Simulation summary

According to r²SCAN, AsOYZn (P4/nmm, #129) has a specific isochoric heat capacity c_v at T = 298 K of 0.363 J/g·K.
At the HSE06+SOC level, electron carriers in GeIn₂Te₄ (I-4, #82) shows a Seebeck coefficient (1e+18 cm⁻³ doping, 300 K) of -562 μV/K, a Seebeck coefficient (1e+19 cm⁻³ doping, 300 K) of -366 μV/K, a Seebeck coefficient (1e+20 cm⁻³ doping, 300 K) of -188 μV/K and a Seebeck coefficient (1e+21 cm⁻³ doping, 300 K) of -61 μV/K.
At the r2SCAN+rVV10 level, Y2SiCl2 (P-3m1) (remark: without LO-TO splitting) shows a maximum zone-center phonon frequency (no LO-TO splitting) of 349 1/cm.
According to r²SCAN, F₆GaNaRb₂ (Fm-3m, #225) (at 300 kelvin) has a cubic-to-harmonic force ratio in percent at classical thermal displacements of 23, a percentage contribution of four-phonon processes to the scattering of heat-carrying phonons of 17 and a percentage contribution of tunneling to thermal conductivity of 8.
According to r²SCAN, K2PtS2 (Immm) has a distance between the nearest platinum and sulfur atoms of 2.37 Å and a distance between the nearest potassium and sulfur atoms of 3.26 Å.
At the r2SCAN+rVV10 level, AlCdSbTe (R3m, #160) (at 300 kelvin) shows a lattice thermal conductivity κ_L of 8.2 W/m·K, an isotopically pure lattice thermal conductivity of 8.4 W/m·K, a phonon thermal conductivity κ_ph in grains of size 100 nm of 4.4 W/m·K, a phonon thermal diffusivity of 6.6 mm²/s, a constant-volume heat capacity of 1.24 MJ/(m³ K) and a heat-capacity-weighted mean anharmonic linewidth relative to frequency (%) of 1.0.
According to r2SCAN+SOC, holes in PtTi3S8 (R-3m) (remark: The undoped crystal's own electrons and holes change the coefficient by 10 μV/K or more up to 10¹⁹ per cm³ at 600 K and up to 10²⁰ at 900 K, and the second set's often at heavier doping and lower temperature too. Those values hang on the gap, and on giving electrons and holes the same relaxation time. r2SCAN usually makes a gap too narrow. HSE06 gives these bands a gap of 0.74 eV) has a (S²σ/τ)_max at T = 300 K of 9.0 ×10¹⁰ W/(m K² s), a (S²σ/τ)_max at T = 600 K of 32 ×10¹⁰ W/(m K² s) and a (S²σ/τ)_max at T = 900 K of 57 ×10¹⁰ W/(m K² s).
At the r2SCAN+rVV10 level, In₂Se₄Sr (Cccm, #66) (at 600 kelvin) shows a cutoff frequency for 50% of the phonon heat transport of 32 1/cm and a cutoff frequency for 90% of the phonon heat transport of 90 1/cm.